Calculated properties

ZnAl2Te4 (I-4) was studied in r2SCAN+rVV10, where its compression modulus equals 37 GPa.
PrRuGe2 (Cmcm) was studied in DFT (r2SCAN) (remark: 4f moments left out), where its total magnetic moment per atom equals 0.00 μ_B/atom.
Within r2SCAN+rVV10, the (010) surface of DyAl3C3 (Pbca) is found to have a surface energy per unit area of 1.90 J/m2.
Within the study of a defect (r2SCAN, against HSE06's band edges), a substitutional potassium impurity at the radium site (K<sub>Ra</sub>) in Ra<sub>2</sub>MgH<sub>2</sub>O<sub>2</sub> (I4/mmm, tetragonal) is found to have a dopant formation energy ΔE<sub>f</sub> at E<sub>F</sub> = E<sub>VBM</sub> + E<sub>g</sub>/2 of 1.94 eV.
Within DFT (r2SCAN), GdY<sub>16</sub>ScGa<sub>6</sub>O<sub>36</sub> (Cm, monoclinic) is found to have a calculated band-gap energy of 4.38 eV.
Mg<sub>30</sub>ZnFeO<sub>32</sub> (P4/mmm, tetragonal) was studied in r2SCAN+U (remark: the magnetic order is undecided), where its total magnetic moment per atom equals 0.06 μ_B/atom.
KCu<sub>3</sub>WS<sub>4</sub> (P2, monoclinic) was studied in DFT (r2SCAN), where its density equals 4.42 g cm⁻³, its decomposition energy ΔE<sub>d</sub> (compound minus competing phases) equals 215 meV atom⁻¹ and its cohesive energy equals 4.08 eV atom⁻¹.
PbB4O7 (Pmn21) was studied in G0W0 from r2SCAN (with r2SCAN's spin-orbit coupling added), where its calculated min. direct gap (G0W0, incl. SOC) equals 6.72 eV and its calculated energy of the minimum direct gap above E<sub>g</sub> in G₀W₀ with SO coupling equals 0.59 eV.